First-principles data

[HSE06+D4] magnesium zinc oxide (Mg6ZnO7) (R-3m, rhombohedral), [11-20] axis strained uniaxially by -1%: computed Eg (direct) = 5.410 eV
[PBE] ordered K0.5Rb0.5H (P4/mmm, tetragonal): computed Eg (direct) = 3.383 eV
[PBE0@PBE] HfCl4 (P2/c), -0.75% biaxial strain in the (001) plane: computed Eg (direct) = 6.234 eV
[GW (G₀W₀@PBE)] TiGeO4 (Cmmm, orthorhombic), lattice fixed to that of SnGeO4: computed Eg (direct) = 2.104 eV
[HSE06] ordered Mg0.5Zn0.5Te (P3m1, trigonal), under biaxial strain of -1% in the (0001) plane: computed Eg (direct) = 2.143 eV
[HSE06@PBE] HfGeSi2O8 (I-4m2), +1% biaxial strain in the (110) plane: computed Eg (direct) = 3.123 eV
[TPSS] hexagonal lanthanum(III) oxide, under biaxial strain of +1.6% in the (0001) plane: computed Eg (direct) = 4.159 eV; vs experimental value: La2O3 (C-form, Ia-3): optical gap 5.6 eV (film, onset of strong absorption, UV absorption edge)
[r2SCAN+D3(BJ)] AlB3N4 (Pmm2, orthorhombic): computed Eg (direct) = 3.420 eV